Task: estimate the r²SCAN+rVV10 result for single Hf atom on freestanding pristine monolayer TiS₂ in the 1T phase (as adsorbed) (remark: the spin state depends on the k-mesh).
Answer: Hirshfeld-partitioned spin magnetization on Hf 0.48 μB and spin moment of the whole cell (N↑ − N↓) 2.62 μB

Task: estimate the r²SCAN+rVV10 result for wurtzite-phase Zn₀.₆₇Mg₀.₃₃O in which sulfur occupies 4.17% of the anion positions (fully relaxed, single Zn₃₂Mg₁₆O₄₆S₂ SQS) (remark: not checked against measurements).
Answer: longitudinal acoustic velocity along c (open circuit) 6.79 km/s

Task: estimate the r²SCAN+rVV10 on rescaled rev-vdW-DF2 geometries result for interstitial oxygen just below the Ni/Si-terminated (111) surface of NiSi (axes b < a < c, the most weakly bound atom of an adsorbed layer of 10.4 O atoms/nm² (8 per cell), with the others left on the surface, most stable site 2.15 to 4.3 Å deep) (remark: the same calculation in rev-vdW-DF2 missed its lab check on pure metals; the layer reconstructs the surface, and other reconstructions may be lower).
Answer: energy referenced to oxygen adsorbed on the surface 2.66 eV

Task: estimate the DFT (r2SCAN) result for an O atom (bonded to 2 In and 1 Ga at 1.84 to 2.14 Å) in amorphous InGaZnO_x (In/Ga/Zn molar ratio 2/2/1) (non-defective cell, melt-quench realization 8) (remark: such values missed their lab check; a learned potential made the glass).
Answer: C_Q (e²qQ/h) of ¹⁷O 5.17 MHz and quadrupolar asymmetry parameter ηQ 0.29

Q: What does hybrid DFT (HSE06) give for wurtzite-phase AlN in which 2.08% of the anions are replaced by carbon and 2.08% by oxygen (relaxed lattice, Al₄₈CN₄₆O simulation cell)?
A: The longitudinal acoustic velocity along c (open circuit) is 10.78 km/s.

Q: What does HSE06 on r²SCAN geometries give for an O atom (bonded to 3 In; 3.86 Å from the defect) at an O vacancy (charge +2; the missing O was bonded to 3 In; nearest metals In at 2.3 Å, In at 2.4 Å, In at 3.0 Å, Ga at 3.5 Å and In at 3.6 Å) in InGaZnO₄ in a low-density amorphous state at 5.53 g/cm³ (remark: such values missed their lab check; a learned potential made the glass; includes a lasting rearrangement of the glass)?
A: The C_Q (e²qQ/h) of ¹⁷O is 4.90 MHz.

Q: What does r²SCAN+rVV10 give for a free-standing (111) film of 5 cation layers cut from polar orthorhombic (Pca21) HfO2 (polar axis c, with 5 H2O taken up on each face per 45 Å² cell) (remark: not checked against measurements; includes the effect of the field from its faces' net charge)?
A: The excess normal force per unit width per face along the 7.11 Å cell edge (positive in tension) is -1.62 N/m, the half the slab's total excess 2D stress perpendicular to the 7.11 Å lattice vector (tensile positive) is -0.32 N/m and the absolute excess shear stress per surface along the 7.11 Å lattice vector is 0.42 N/m.

Q: What does r²SCAN+rVV10 give for the reaction RuO4 → RuO3* + O* at a full inhibitor layer of N,N-dimethylaniline (bound by PhNMe2 → C8H10N* + ½ H2; 2.2 per nm²), less one molecule per cell, on bare TiN(100) slab (A = 1.78 nm² per cell) (remark: not checked against measurements; from a constrained structure, not a true saddle; its electronic state is in doubt)?
A: The ETS relative to the separated reactants is -8.55 eV and the shift of the transition-state energy by the inhibitor, inhibited less uninhibited surface, each at its best site is -1.57 eV.

Q: What does RPBE give for a regular Si-Si bond near the SiO₂/strained-Si₀.₇₅Ge₀.₂₅(001) interface (lattice-matched in plane to Si) (1.6 Å into the Si0.75Ge0.25 from interface 1, total charge 0, reaction: Si-Si + HF → Si-F + H-Si) (remark: one path at one site in one model; the products have a lower arrangement; not checked against measurements)?
A: The energy of the final state with respect to the neutral site plus free HF is 0.73 eV.

Q: What does PBEsol + Boltzmann transport with a constant mean free path give for orthorhombic zirconium molybdenum silicide ZrMoSi (Pnma) (crystal structure from r2SCAN, cell edges b, a, c in order of increasing length) (remark: the same calculation in r2SCAN missed its lab check)?
A: The nH(295 K) from the magnitude of the mean Hall coefficient is 2.86 ×10²² cm⁻³ and the Hall mobility per nm of mean free path at 295 K is 1.08 cm²/Vs.

Task: estimate the ωB97X-D3(BJ) result for gaseous Si(NH2)(OMe)3 (name: aminotrimethoxysilane).
Answer: zero-point energy correction 4.234 eV

Task: estimate the PBE0-D3(BJ) result for the gas-phase reaction TeHF → Te + HF.
Answer: size of the imaginary frequency along the reaction coordinate at the transition state 1419 cm^-1, r‡(Te···H), breaking 1.768 Å, r‡(Te···F), breaking 2.196 Å and forming F-H bond length in the transition state 1.303 Å

Task: estimate the DFT (PBEsol) result for Zr_Ru in B2 RuAl (Pm3̄m) (remark: not checked against measurements).
Answer: isotropic elastic dipole (positive for lattice expansion) 13.9 eV

Q: What does PBEsol ΔSCF on r²SCAN+rVV10 geometries give for a C atom (in C4H10AlO; bonded to 3 H and C; C-C 1.51 Å) of reacted AlMe2(OiPr) (split into C4H10AlO (on Ir and O) and CH3 (on O)) on (111) surface of iridium with 25% of its fcc hollows occupied by oxygen in a 2×2 superstructure (coverage 0.98 × 10¹⁴ cm⁻²) (remark: its lab check passed, but had no case like this; other products may be lower)?
A: The BE(C 1s) relative to the Fermi edge with single-line experimental calibration is 283.92 eV.

Task: estimate the rev-vdW-DF2 result for the (111) surface of orthorhombic hafnium silicide HfSi (Pnma) (outer planes as cut: Hf/Si/Si/Hf at depths of 0.0/0.7/1.0/1.7 Å, axes: 6.9 × 3.8 × 5.2 Å) (remark: not checked against measurements).
Answer: surface energy γ 2.4 J m⁻²

Q: What does r²SCAN+rVV10 give for SiMe3Cl adsorbed on α-cristobalite SiO2(101) with 4.9 Si-CH3 per nm² (intact molecule, surface coverage 0.61 nm^-2) (remark: not checked against measurements)?
A: The E_ads (negative for stable adsorption) is -0.32 eV.

Task: estimate the scalar-relativistic r²SCAN result for an isolated neutral He–Ir atom pair (lowest-energy state found, zero impact parameter, as a function of c.m. collision energy) (remark: not checked against measurements; lacks spin-orbit coupling, which matters here).
Answer: minimum approach distance at an energy of 1 eV 1.636 Å, minimum approach distance at an energy of 3 eV 1.310 Å, minimum approach distance at an energy of 10 eV 1.089 Å, minimum approach distance at an energy of 30 eV 0.887 Å and minimum approach distance at an energy of 100 eV 0.661 Å

Task: estimate the ωB97M-V//ωB97X-D3(BJ) result for gaseous TiF3(NH2) (name: amidotrifluorotitanium).
Answer: Ti 3d character of the added electron's orbital in the geometry-optimised anion 77 %, F 2p character of the added electron's orbital in the geometry-optimised anion 10 %, excess-electron orbital weight outside the occupied free-atom shells (relaxed anion) 10 % and excess-electron orbital RMS radius (optimised anion) 1.1 Å

Q: What does DFT (r2SCAN) give for Zn_Mg in cubic magnesium oxide MgO (Fm3̄m) (charge-state-specific ground-state geometry) (remark: one charge would lose its carrier to a band; not checked against measurements)?
A: The charge-state transition level (+1/0) referenced to the VBM is -0.14 eV, the pressure dependence of the (+1/0) level above EV, d(ET − EV)/dP is -1 meV/GPa and the d[EC − ε(+1/0)]/dP is 62 meV/GPa.

Task: estimate the r²SCAN+rVV10 result for the etch step *OH + *OH → *O + H2O(g) (H2O forming from OH and a neighbouring OH; once the site has reacted with 2 HCl) on bare anatase TiO2(101) (1.16 nm² cell).
Answer: O-H separation at the saddle point (bond formed in the reaction) 1.20 Å, O-H separation at the saddle point (bond broken in the reaction) 1.28 Å, O-Ti distance at the transition state, a bond that the reaction breaks, shorter of two 2.16 Å, O-Ti interatomic distance at the saddle point, longer of two bonds the reaction breaks 2.22 Å and lower-bound estimate of the imaginary harmonic frequency at the transition state 951 cm^-1

Task: estimate the HSE06 on r²SCAN geometries result for an In atom (bonded to 6 O; 2.79 Å from the defect) at interstitial H (charge +1; as a hydroxyl; nearest metals Zn at 2.6 Å, In at 2.8 Å, Zn at 2.8 Å, In at 2.9 Å and Ga at 3.0 Å) in amorphous InGaZnO_x (In/Ga/Zn molar ratio 5/1/3) (remark: such values missed their lab check, which had only other elements; a learned potential made the glass; includes a lasting rearrangement of the glass).
Answer: nuclear quadrupole interaction constant C_Q(¹¹⁵In) 264 MHz

Q: What does CCSD(T)//PBE0-D3(BJ) give for the gas-phase reaction W(NtBu)2Et2 → W(NtBu)2HEt + C2H4 (remark: not checked against measurements)?
A: The ΔH_rxn at 298 K is 110.5 kJ mol⁻¹.

Q: What does ωB97M-V//ωB97X-D3(BJ) give for gaseous Mo(NtBu)H⁺ (triplet, cation of: (tert-butylimido)hydridomolybdenum) (remark: the singlet is spin-contaminated, so the true gap is probably about twice this)?
A: The relative electronic energy of the singlet (triplet = 0) is 0.35 eV.

Task: estimate the PBE0-D3(BJ)//ωB97X-D3(BJ) result for the gas-phase protolysis Zn(CH3)2 + HCOOH → Zn(HCOO)(CH3) + CH4 (remark: the same calculation in ωB97M-V missed its lab check on activation energies).
Answer: enthalpy of activation at 298 K (singlet pathway, from separated reactants) -5.4 kJ mol⁻¹

Q: What does DFT (r2SCAN) give for an extra Ag atom in amorphous MoN (relaxed from the largest voids, mean over sites) (remark: this method missed its lab check; a learned potential made the glass; other atoms move most in some hops; single hops understate the barrier to diffusion)?
A: The smallest single-jump activation barrier is 1.04 eV and the E_sol at the TS of the minimum-barrier hop (vs. bulk Ag) is 3.23 eV.

Q: What does LAK on r²SCAN geometries give for an O atom (neighbours Ga at 1.83 Å (which has 3 O), Ga at 1.88 Å (5 O), Ga at 1.98 Å (5 O); 2.91 Å from the defect) at an O vacancy (charge +1; the missing O was bonded to 3 Ga; nearest metals Ga at 1.9 Å, Ga at 2.3 Å, Ga at 2.5 Å, Ga at 2.7 Å and Ga at 2.9 Å) in am-Ga₂O₃ (remark: not checked against measurements; a learned potential made the glass; the structure isn't a minimum in HSE06; this form is never the stable one in HSE06)?
A: The ¹⁷O isotropic hyperfine coupling constant is -41.4 MHz, the principal ¹⁷O hyperfine coupling constant of smallest magnitude is -28.8 MHz, the ¹⁷O hyperfine coupling Ayy (intermediate-magnitude principal value) is -29.4 MHz and the principal value of A(¹⁷O) with the largest magnitude is -66.0 MHz.

Q: What does HSE06 ΔSCF give for an O atom (bonded to 3 Hf at 2.02 to 2.19 Å; 2.0 Å into the amorphous HfO2 from the SiO2/HfO2 interface nearest the channel's upper face) in a stack of HfO2/nitrided SiO2 on Si(001) (remark: atoms' shifts narrowly missed their lab check; one small model of the interface; includes this model's interface dipole)?
A: The O 1s binding energy minus its mean inside the amorphous SiO₂ on the top side of the channel is -1.29 eV.

Q: What does PBEsol at r²SCAN's lattice give for a nearest-neighbor O_N–Oᵢ pair in β-Si₃N₄ (P6₃/m) (Cs geometry, charge q = -1) (remark: the structure may be metastable in r2SCAN)?
A: The average O–Si bond length (2 bonds) for the defect O atom farther from its nearest Si is 1.650 Å and the defect bond length d_O-Si (shortest) is 1.614 Å.

Q: What does ωB97X-D3(BJ) give for the product complex of the vapor-phase ligand redistribution AlF₃ + SiH₂Cl₂ → AlClF₂ + SiH₂ClF (calculated as a singlet)?
A: The distance between the Al and F atoms whose bond is broken in the reaction is 1.92 Å, the Mayer bond order of the Al–F bond broken in the reaction is 0.43, the distance between the Si and Cl atoms whose bond is broken in the reaction is 4.39 Å, the Mayer bond order of the Si–Cl bond broken in the reaction is 0.00, the separation of the aluminum and chlorine atoms between which the reaction forms a bond is 2.08 Å and the Mayer bond order of the Al–Cl bond formed in the reaction is 1.21.

Task: estimate the PBE0-D3(BJ)//ωB97X-D3(BJ) result for the gas-phase ion-pair formation e⁻ + SnF4(OMe2) → SnF3(OMe2)⁺ + F⁻ + e⁻ (remark: not checked against measurements).
Answer: thermochemical threshold Eth(0 K) 9.10 eV

Q: What does r²SCAN+rVV10 give for one Ca atom on suspended single-layer 1H-MoS₂ containing one Mo vacancy (as adsorbed) (remark: this method missed its lab check)?
A: The distance from the sheet's mid-plane is 3.03 Å.

Task: estimate the PBEsol at r²SCAN's lattice result for a nearest-neighbor C_O–La_Al pair in alpha-Al₂O₃ (charge 0, C1 symmetry, local vibrational mode: the highest of 2) (remark: its lab check passed, but had no case like this).
Answer: ν_harm 979 cm^-1